- m-hafnia, Na on the Hf site (NaHf), charge -2, spin 1/2, about C1 symmetry, nucleus: Hf with 7 O at 1.98 to 2.28 Å, 4.68 Å from the atom with the most spin: r2SCAN on HSE06 geometries (remark: this charge is never the stable one; the isotropic part lacks core polarization) isotropic ¹⁷⁷Hf hyperfine coupling a 2.58 MHz, axial ¹⁷⁷Hf hyperfine coupling b (A∥ = a + 2b) 0.37 MHz
- zircon-type hafnium orthosilicate, O vacancy (VO), charge -1, spin 1/2, about Cs symmetry, nucleus: Hf with 7 O at 2.11 to 2.26 Å, 3.36 Å from the atom with the most spin: r2SCAN on HSE06 geometries (remark: hardly checked against measurements for such a metal; this charge is never the stable one; the orbital term is left out, and may be large; the isotropic part lacks core polarization) isotropic ¹⁷⁷Hf hyperfine coupling a 72.4 MHz, axial ¹⁷⁷Hf hyperfine coupling b (A∥ = a + 2b) 8.02 MHz
- ordered Hf0.5Zr0.5O2 (Pc), O vacancy adjacent to a Zr vacancy (VO–VZr), polar orthorhombic phase, Hf and Zr in alternate (001) planes, charge -3, spin 1/2, on the O site with 1 Hf and 2 Zr at a mean 2.11 Å, about C1 symmetry, nucleus: Hf with 7 O at 2.04 to 2.25 Å, 6.07 Å from the atom with the most spin: PBEsol on HSE06 geometries (remark: the isotropic part lacks core polarization) isotropic ¹⁷⁷Hf hyperfine coupling a 11.6 MHz, axial ¹⁷⁷Hf hyperfine coupling b (A∥ = a + 2b) 0.25 MHz